Simulation summary

formula & case & method & remark & result \\
\hline
methylated amorphous SiO2 (a model of SiOCH), with 2.8 Si-CH3 and 1.4 OH per nm² & reaction O-H* + BuCCH → O-(BuCCH·H)* (BuCCH = 1-hexyne), 1.45 nm² cell, gas at 10 Pa & transition-state theory on r2SCAN+rVV10 & this method missed its lab check on sticking probabilities; one patch of a glass that a learned potential made; the slab may have a lower form & Arrhenius activation energy of the reaction from the adsorbed state (250 °C) 1.91 eV; log10 of the prefactor of the reaction from the adsorbed state in s⁻¹ (250 °C) 12.0; log10 of the rate constant of the reaction from the adsorbed state in s⁻¹ (250 °C) -6.4; log10 of the reverse rate constant in s⁻¹ (250 °C) -14.2; log10 of the reaction probability per collision (250 °C) -17.2 \\
bare Ru(0001) & reaction Ru(tmm)(CO)3 → C7H5O3Ru* + H* (by C-H scission; Ru(tmm)(CO)3 = tricarbonyl(trimethylenemethane)ruthenium) at a full inhibitor layer of pivalic acid (bound by tBuCOOH → C5H9O2* + ½ H2; 3.8 per nm²), 1.57 nm² cell, gas at 10 Pa & transition-state theory on rev-vdW-DF2//r2SCAN+rVV10 & not checked against measurements; from a constrained structure, not a true saddle; the inhibitors move aside, over an unknown barrier; the top may be a constrained point on the way into the layer; with estimated vibrations & Arrhenius activation energy of the reaction from the adsorbed state (250 °C) 1.94 eV; log10 of the rate constant of the reaction from the adsorbed state in s⁻¹ (250 °C) -6.6; log10 of the reverse rate constant in s⁻¹ (250 °C) 0.4; log10 of the reaction probability per collision (250 °C) -20.5 \\